First-principles data

Crystal & Space group & System & Method & Volume [Å3/atom] \\
\hline
ordered Si$_{2.5}$Ge$_{0.5}$N$_4$ & Pm & +1.5% biaxial strain parallel to (001) & PET-MAD-S 1.6 (machine-learned potential) & 10.9 \\
Fe$_2$Ni & Fm-3m & - & MACE-MPA-0 (machine-learned potential) & 14.1 \\
SrCeAlO$_4$ & I4mm & - & LDA+U & 12.1 \\
BiAlPAs & P3m1 & - & LAK & 29.0 \\